First-principles data

PET-OMat-S (machine-learned potential) run on Ag2CoNiAl4 [P4mm, #99] finished: incompressibility = 113 GPa
SevenNet-0 (machine-learned potential) run on Ni2CoGe [F-43m, #216] finished: lowest q = 0 optical phonon frequency ν_opt (minus sign if imaginary) = 153.5 cm-1